Computed values

Within DFT-PBEsol, TaZrCN in P63mc is found to have a C33 of 588.5 GPa, a C44 of 160.5 GPa, a Hill-averaged Poisson ratio of 0.254, a polycrystalline P-wave velocity of 6.923 km/s, a polycrystalline transverse sound velocity of 3.978 km/s and a Debye temperature from elastic constants of 580.2 K. CdGaBiSe in R3m was studied in DFT (LDA), where its C33 equals 94.83 GPa, its C44 equals 17.97 GPa, its Hill-averaged Poisson ratio equals 0.312, its polycrystalline P-wave velocity equals 3.431 km/s, its polycrystalline transverse sound velocity equals 1.793 km/s and its Debye temperature from elastic constants equals 194.4 K. AgInGeTe4 in I-4 was studied in DFT-r2SCAN, where its C33 equals 35.39 GPa, its C44 equals 19.30 GPa, its frequency of the highest optical mode at Γ in the computed cell equals 224.8 cm^-1, its Hill-averaged Poisson ratio equals 0.289, its polycrystalline P-wave velocity equals 2.746 km/s and its polycrystalline transverse sound velocity equals 1.496 km/s. intermetallic Mg2ZnBi2 in P3m1 was studied in DFT-PBEsol, where its C33 equals 68.60 GPa, its C44 equals 14.18 GPa, its Hill-averaged Poisson ratio equals 0.343, its polycrystalline P-wave velocity equals 3.034 km/s, its polycrystalline transverse sound velocity equals 1.484 km/s and its Debye temperature from elastic constants equals 167.3 K. Within DFT-PBEsol, Sr3Ca3PbS8 (strontium calcium lead sulfide) in R-3m is found to have a C33 of 83.32 GPa, a C44 of 35.71 GPa, a Hill-averaged Poisson ratio of 0.246, a polycrystalline P-wave velocity of 4.913 km/s, a polycrystalline transverse sound velocity of 2.852 km/s and a Debye temperature from elastic constants of 318.9 K. cadmium diphosphide in I4_122 was studied in DFT-PBEsol, where its C33 equals 115.6 GPa, its C44 equals 42.05 GPa and its Hill-averaged Poisson ratio equals 0.282. Within DFT-PBEsol, intermetallic Pd3AgCu2 in P4/mmm is found to have a C33 of 180.5 GPa, a C44 of 103.0 GPa, a free-carrier plasma energy averaged over all directions of 5.364 eV, an ab-plane unscreened plasma frequency of 5.691 eV, a ρ_0λ averaged over transport directions of 10.96 10⁻¹⁶ Ω m² and an in-plane ρ_0 × λ (⊥ c) of 9.495 10⁻¹⁶ Ω m². Within DFT-r2SCAN, 4H-SiC in P63mc (at 7.5 GPa) is found to have a C33 of 623.6 GPa, a C44 of 177.3 GPa, a Hill-averaged Poisson ratio of 0.178, a polycrystalline P-wave velocity of 12.70 km/s, a polycrystalline transverse sound velocity of 7.950 km/s and a Debye temperature from elastic constants of 1210 K. In the lab, SiC (4H, P63mc) at ambient pressure shows a Poisson's ratio of 0.14 (single crystal, 298 K), a longitudinal speed of sound of 13.5 km/s and a Debye temperature of 1300 K (300 K). In the lab, SiC (hexagonal (4H, 6H), P63mc) at ambient pressure shows a C33 of 565 GPa (single crystal, one value given for both 4H and 6H) and a C44 of 169 GPa (single crystal, one value given for both 4H and 6H). In the lab, SiC (phase not stated) at ambient pressure shows a transverse speed of sound of 7700 m/s (ceramic, hot-pressed). SrIrCoB2 (strontium iridium cobalt boride) in I-4m2 was studied in DFT-PBEsol, where its C33 equals 140.5 GPa, its C44 equals 43.37 GPa, its Hill-averaged Poisson ratio equals 0.225, its polycrystalline P-wave velocity equals 4.942 km/s, its polycrystalline transverse sound velocity equals 2.943 km/s and its Debye temperature from elastic constants equals 395.9 K. Within DFT-PBEsol, ZrCuAl in P-6m2 is found to have a C33 of 118.0 GPa, a C44 of 93.65 GPa, a frequency of the highest optical mode at Γ in the computed cell of 350.0 cm^-1, an in-plane ρ_0 × λ (⊥ c) of 17.62 10⁻¹⁶ Ω m², a Hill-averaged Poisson ratio of 0.298 and a polycrystalline P-wave velocity of 5.685 km/s. Within DFT-PBEsol, intermetallic Cd2CoSn in P6_3/mmc is found to have a C33 of 148.7 GPa, a C44 of 42.83 GPa, a Hill-averaged Poisson ratio of 0.322, a polycrystalline P-wave velocity of 4.094 km/s, a polycrystalline transverse sound velocity of 2.098 km/s and a Debye temperature from elastic constants of 265.5 K. intermetallic LaCu2Al3 in P6/mmm was studied in DFT-HSE06, where its C33 equals 170.6 GPa, its C44 equals 76.16 GPa, its Hill-averaged Poisson ratio equals 0.228, its polycrystalline P-wave velocity equals 5.655 km/s, its polycrystalline transverse sound velocity equals 3.356 km/s and its Debye temperature from elastic constants equals 423.7 K. Within DFT-PBEsol, intermetallic IrCo3Al4 in P4/mmm is found to have a C33 of 347.1 GPa, a C44 of 144.6 GPa, a Hill-averaged Poisson ratio of 0.258, a polycrystalline P-wave velocity of 6.600 km/s, a polycrystalline transverse sound velocity of 3.768 km/s and a Debye temperature from elastic constants of 547.1 K. Within DFT-HSE06, CsRb2BiF6 in R3 is found to have a C33 of 21.10 GPa, a C44 of 8.77 GPa, a Hill-averaged Poisson ratio of 0.332, a polycrystalline P-wave velocity of 2.750 km/s, a polycrystalline transverse sound velocity of 1.378 km/s and a Debye temperature from elastic constants of 159.1 K. intermetallic Ti4IrAu in P4/mmm was studied in DFT-PBEsol, where its C33 equals 187.0 GPa, its C44 equals 107.2 GPa, its Hill-averaged Poisson ratio equals 0.309, its polycrystalline P-wave velocity equals 5.107 km/s, its polycrystalline transverse sound velocity equals 2.683 km/s and its Debye temperature from elastic constants equals 356.2 K. ZrGa2Ge (zirconium gallium germanide) in P4/mmm was studied in DFT-HSE06, where its C33 equals 119.4 GPa, its C44 equals 42.53 GPa, its Hill-averaged Poisson ratio equals 0.359, its polycrystalline P-wave velocity equals 4.520 km/s, its polycrystalline transverse sound velocity equals 2.121 km/s and its Debye temperature from elastic constants equals 274.1 K. Within DFT-PBEsol, ordered MgSe0.5Te0.5 in P4/mmm is found to have a C33 of 113.2 GPa, a C44 of 34.38 GPa, a Hill-averaged Poisson ratio of 0.230, a polycrystalline P-wave velocity of 4.814 km/s, a polycrystalline transverse sound velocity of 2.851 km/s and a Debye temperature from elastic constants of 330.0 K. Within DFT-PBEsol, SrCdO2 (strontium cadmium oxide) in R-3m is found to have a C33 of 170.2 GPa, a C44 of 42.53 GPa, a Hill-averaged Poisson ratio of 0.339, a polycrystalline P-wave velocity of 5.069 km/s, a polycrystalline transverse sound velocity of 2.501 km/s and a Debye temperature from elastic constants of 342.2 K. Within DFT-r2SCAN, intermetallic MoFe3 in I4/mmm (remark: doubtful: it relaxed to a cell whose proportions differ from the given one's by over 8%) is found to have a C33 of 288.8 GPa, a C44 of 23.36 GPa and a maximum site-projected spin moment of 2.528 μ_B. Y2SiBr2 in R-3m was studied in DFT (LDA), where its C33 equals 41.25 GPa, its C44 equals 11.96 GPa and its Hill-averaged Poisson ratio equals 0.289. Within DFT-PBEsol, BaSrNi2Si2 (barium strontium nickel silicide) in P4mm is found to have a C33 of 26.23 GPa, a C44 of 12.71 GPa, a free-carrier plasma energy averaged over all directions of 3.794 eV, an ab-plane unscreened plasma frequency of 4.316 eV, a c-axis unscreened plasma energy of 2.435 eV and a ρ_0λ averaged over transport directions of 16.27 10⁻¹⁶ Ω m². YIrCoSi2 (yttrium iridium cobalt silicide) in I-4m2 was studied in DFT-HSE06, where its C33 equals 295.0 GPa, its C44 equals 122.0 GPa, its Hill-averaged Poisson ratio equals 0.223, its polycrystalline P-wave velocity equals 6.224 km/s, its polycrystalline transverse sound velocity equals 3.715 km/s and its Debye temperature from elastic constants equals 492.1 K. Within DFT-PBEsol, K2Na2SeTe in P4mm is found to have a C33 of 33.69 GPa, a C44 of 10.29 GPa, a Hill-averaged Poisson ratio of 0.266, a polycrystalline P-wave velocity of 3.425 km/s, a polycrystalline transverse sound velocity of 1.933 km/s and a Debye temperature from elastic constants of 203.3 K. LuSbS in I4/mmm was studied in DFT-PBEsol, where its C33 equals 168.0 GPa, its C44 equals 32.55 GPa, its Hill-averaged Poisson ratio equals 0.290, its polycrystalline P-wave velocity equals 4.069 km/s, its polycrystalline transverse sound velocity equals 2.214 km/s and its Debye temperature from elastic constants equals 261.4 K. W4Ti2C3Si3 in P3m1 was studied in DFT-PBEsol, where its C33 equals 478.4 GPa, its C44 equals 155.5 GPa, its Hill-averaged Poisson ratio equals 0.265, its polycrystalline P-wave velocity equals 6.417 km/s, its polycrystalline transverse sound velocity equals 3.626 km/s and its Debye temperature from elastic constants equals 518.1 K. Au2In2SnSb (gold indium tin antimonide) in R3m was studied in DFT-PBEsol, where its C33 equals 89.29 GPa, its C44 equals 11.06 GPa, its Hill-averaged Poisson ratio equals 0.429, its polycrystalline P-wave velocity equals 3.038 km/s, its polycrystalline transverse sound velocity equals 1.068 km/s and its Debye temperature from elastic constants equals 124.7 K. GaB3N3As in P3m1 was studied in DFT-PBEsol, where its C33 equals 589.0 GPa, its C44 equals 124.3 GPa, its Hill-averaged Poisson ratio equals 0.277, its empirical Vickers hardness estimate equals 17.12 GPa, its polycrystalline P-wave velocity equals 8.563 km/s and its polycrystalline transverse sound velocity equals 4.757 km/s. ordered Ba0.25Ca0.75O in P4/mmm was studied in CAM-B3LYP+SOC, where its C33 equals 171.6 GPa, its C44 equals 58.16 GPa, its Hill-averaged Poisson ratio equals 0.245, its polycrystalline P-wave velocity equals 6.489 km/s, its polycrystalline transverse sound velocity equals 3.769 km/s and its Debye temperature from elastic constants equals 493.0 K. Li2CaMgBr6 (lithium calcium magnesium bromide) in R3 was studied in DFT-PBEsol, where its C33 equals 46.96 GPa, its C44 equals 14.72 GPa, its frequency of the highest optical mode at Γ in the computed cell equals 289.6 cm^-1, its Hill-averaged Poisson ratio equals 0.295, its polycrystalline P-wave velocity equals 3.509 km/s and its polycrystalline transverse sound velocity equals 1.893 km/s. LaMo2Ga2C (lanthanum molybdenum gallium carbide) in P4/mmm was studied in DFT-PBEsol, where its C33 equals 223.0 GPa, its C44 equals 91.23 GPa, its Hill-averaged Poisson ratio equals 0.241, its polycrystalline P-wave velocity equals 6.044 km/s, its polycrystalline transverse sound velocity equals 3.532 km/s and its Debye temperature from elastic constants equals 454.8 K. Tl2NaInF6 in I4/m was studied in DFT-r2SCAN, where its C33 equals 78.76 GPa, its C44 equals 7.84 GPa, its Hill-averaged Poisson ratio equals 0.357, its polycrystalline P-wave velocity equals 3.172 km/s, its polycrystalline transverse sound velocity equals 1.494 km/s and its Debye temperature from elastic constants equals 197.8 K. BaMnCoP2 (barium manganese cobalt phosphide) in I-4m2 was studied in DFT-HSE06, where its C33 equals 124.3 GPa, its C44 equals 53.47 GPa, its Hill-averaged Poisson ratio equals 0.219, its polycrystalline P-wave velocity equals 5.604 km/s, its polycrystalline transverse sound velocity equals 3.362 km/s and its Debye temperature from elastic constants equals 425.9 K.